With DFT-r2SCAN, we obtain for a silicon–scandium defect pair (SiC–ScSi) in 4H-SiC [P63mc, No. 186] (4H stacking, defect charge +3, Si site with 4×C at 1.88 to 1.89 Å plus C site with 4×Si at 1.89 Å) an atoms-in-molecules (AIM) charge of one silicon atom 1.6 Å from the defect's center of 2.71 e, a q_Bader(C) averaged over 2 atoms 2.1 Å from the defect center of -2.75 e, an atoms-in-molecules (AIM) charge of one carbon atom 2.3 Å from the defect's center of -2.72 e, a q_Bader(Si) averaged over 2 atoms 2.9 Å from the defect center of 1.99 e, a q_Bader(Si) averaged over 2 atoms 3.0 Å from the defect center of 2.71 e and an atoms-in-molecules (AIM) charge of one silicon atom 3.1 Å from the defect's center of 2.01 e.
With RPBE//r²SCAN+rVV10, we obtain for the reaction H2(g) + CH3* → H* + CH4(g) (exchange with a surface group; the molecule's H atom bonds to the surface group's C atom, and the rest of the molecule stays on the surface) at a surface In atom on otherwise clean InP(111)A 2×2 surface (neighbouring P capped by H, 1.80 nm² simulation cell) (remark: not checked against measurements) an energy of adsorption before reaction, with negative values for bound states of 0.04 eV, a reaction energy from separated reactants to separated products of -0.51 eV, a reaction energy from separated reactants to adsorbed products, before desorption of -0.43 eV and a ΔE_des of the gaseous product of -0.08 eV.
Calculations on an O atom (bonded to 2 In and 2 Zn; 3.73 Å from the defect) at interstitial H (charge -1; as a hydroxyl; nearest metals Zn at 2.5 Å, Zn at 2.5 Å, Zn at 2.6 Å, Zn at 2.7 Å and In at 2.9 Å) in amorphous In-Zn oxide (In:Zn = 1:5) with HSE06 on r²SCAN geometries (remark: such values missed their lab check; a learned potential made the glass; it may ionize in a larger cell; metals trap two of the electrons, and in HSE06 such forms are almost never as stable as charge +1; includes a lasting rearrangement of the glass) yield a ¹⁷O quadrupolar coupling constant C_Q of 2.26 MHz.
With r²SCAN+rVV10, we obtain for the etch step PF3(g) → F (on 1 Si) + PF2 (on 1 Ge) (PF3 breaking its P-F bond) on clean Si0.5Ge0.5(100) p(2×2) with asymmetric dimers (1.22 nm² surface cell) (remark: one random arrangement of the alloy) a zero-point contribution to the activation barrier measured from the adsorbed reactant of -0.05 eV, a zero-point energy correction to the TS energy with respect to the isolated reactants of 0.00 eV, a vibrational zero-point correction to ΔE_ads of the unreacted molecule of 0.05 eV and a ZPE(product) − ZPE(separated reactants) of 0.01 eV.
Calculations on Si on Mo's site in a stack of monoclinic HfO2(010) between Mo(110) electrodes (electrode surface layer at interface 1, local coordination 10×Mo + 1×O, areal concentration 9.4×10¹³ cm⁻²) with DFT-r2SCAN (remark: one site in one model; not checked against measurements) yield a formation energy at the electrode's Fermi level (against Si and bcc Mo) of -0.40 eV.
Calculations on the reaction Se-Se + HCl → Se-Cl + H-Se of one molecule with one Se-Se bond in GeSe2 in non-crystalline form (at one 2.44 Å bond picked as typical, with the attacked Se bonded to 1 Ge and 1 Se, and the leaving Se to 1 Ge and 1 Se at an angle of 93° to the bond) with rev-vdW-DF2 on r²SCAN+rVV10 geometries (remark: the same calculation in r2SCAN+rVV10 missed its lab check on reaction energies; a learned potential made the glass) yield a net reaction energy E_rxn (reference: molecule in vacuum and empty glass matrix, negative values favorable) of 0.68 eV.
With r²SCAN+rVV10, we obtain for monoclinic (P21/c) HfO2 with Sc on 6.25% of the cation sites and V on 6.25% of the cation sites (stress-free, one quasi-random Hf28Sc2V2O64 cell) an effective coordination number of O of 3.2 and a mean interatomic distance from O to its bonded neighbors of 2.093 Å.
With ωB97M-V/SMD//B3LYP-D4 with 12 explicit outer waters and a learned potential's vibrations, we obtain for the aqueous conversion of [Sn(HPO4)(OH)(H2O)]⁻ (trigonal pyramidal, singlet, ligand bound by 1 phosphoryl O, protonated at phosphoryl O) to [Sn(H2PO4)(OH)2]⁻ (trigonal pyramidal, singlet, ligand bound by 1 phosphoryl O, protonated at phosphoryl O ×2) (balanced by liquid water; ligand, in any protonation state: phosphate) (remark: not checked against measurements; unsure by about 10 kJ/mol) a ΔG° at 25 °C of 7.0 kJ mol⁻¹.
Calculations on a hydroxyl's O at interstitial H (charge +1) in amorphous In-Zn oxide (In:Zn = 2:1) with r²SCAN with half a core hole (remark: such values missed their lab check; a learned potential made the glass; some sites aren't minima in HSE06; some sites include a lasting rearrangement of the glass) yield an average defect-induced shift in the oxygen K-edge absorption onset over 32 sites, each referenced to the same atom without the defect of 2.04 eV, a shift of the O K-edge absorption threshold with respect to the same atom in the absence of the defect, minimum across 32 sites of 1.21 eV, a ΔE_onset (O K-edge XAS, same atom with defect minus without, max over 32 sites) of 2.59 eV, a 1σ dispersion of the change in onset position of the oxygen K absorption edge over 32 sites of 0.29 eV, a shift of the O K-edge absorption onset relative to the same atom without the defect, mean over the 5 sites bonded to 2 In of 1.80 eV and a chemical shift of the O K-edge NEXAFS onset from the same atom's defect-free value, mean across the 10 sites with 2 In and 1 Zn in the first coordination shell of 2.07 eV.
Calculations on the gas-phase protolysis Ti(CH3)2Cp2 + HCl → Ti(CH3)2CpCl + CpH with ωB97X-D3(BJ) yield a newly formed Ti–Cl bond distance in product 1 of 2.23 Å, a Mayer bond order (MBO) of the newly formed Ti–Cl bond in the first product of 1.08, a Hirshfeld partial charge on the Ti atom of the first product of 0.40 e, a newly formed H–C bond distance in product 2 of 1.11 Å and a Mayer bond order of the new H-C bond in the second product of 0.92.
Calculations on the first transition state in the aqueous oxidation of the Si-Si bond of Si(SiH3)3-SiH3 (a cluster model of silicon) by peracetic acid with HF (3 further explicit waters, etchant at 1 mol/L, its parts already together, multistep oxidation; at this point: Si-O forms and H transfer) with ωB97M-V/SMD//B3LYP-D4 yield a Wiberg bond index of the Si–Si bond to the leaving group of 0.76, an intrinsic atomic orbital partial charge on the central silicon atom of -0.27 e and a q_IAO(leaving Si) of 0.67 e.
With DFT-r2SCAN, we obtain for an ordered alloy formed by replacing 1 out of every 16 Mo atoms with Pd in Mo [Im-3m, No. 229] (Mo15Pd cell in Pm-3m, no net charge, uniaxial-stress tension in [100], other stress components zero) a tensile stress (true) at 12.5% extension of 23.4 GPa and a tensile stress (true) at 15% extension of 22.3 GPa.
Calculations on an yttrium–tantalum defect pair (YHf–TaHf) in monoclinic HfO2 (charge 0, atom: Ta with 7 O at 1.91 to 2.21 Å, part of the defect) with PBEsol ΔSCF on r²SCAN geometries (remark: such values missed their lab check, which had only other elements; the frozen core may make Ta's shifts 10 to 20% too large) yield a Ta 4f BE shift referenced to the tantalum-on-hafnium defect with charge +1 of -0.28 eV.
With DFT-HSE06, we obtain for a zinc–antimony defect pair (ZnSn–SbSn) in rutile SnO2 (charge +1, spin 1, about C1 symmetry, nucleus: O with 2 Sn at 2.17 to 2.18 Å and 1 Zn at 2.22 Å, 2.9 Å from the atom with the most spin) an isotropic ¹⁷O hyperfine constant A_iso of -24.8 MHz, a ¹⁷O anisotropic hfi parameter (A∥ − a)/2 of -66.4 MHz, an eQV_zz/h at the ¹⁷O nucleus of -13.7 MHz, an asymmetry parameter η of 0.11, a local spin population from Voronoi analysis of 0.924 electrons and a l = 0 projected spin population in the atom's PAW sphere of 0.013 electrons.
With DFT-HSE06, we obtain for a titanium–lithium defect pair (TiGa–LiGa) in β-Ga2O3 [C2/m, No. 12] (charge 0, spin 1/2, on the Ga site with 4 O at a mean 1.84 Å and the Ga site with 6 O at a mean 2.00 Å, about C1 symmetry, nucleus: Ti with 6 O at 1.75 to 2.21 Å, part of the defect, 4.52 Å from the atom with the most spin) (remark: not checked against measurements) a C_Q(⁴⁷Ti) of -36.1 MHz and an asymmetry parameter η of 0.86.
With ωB97X-D3(BJ), we obtain for the gas-phase proton-transfer reaction Hf(NH2)I3 + NH3 → Hf(NH2)2I2 + HI a S(products) − S(reactants) at 298 K and 1 bar of -7.9 J/(mol K) and a change in zero-point energy on reaction of -12.2 kJ mol⁻¹.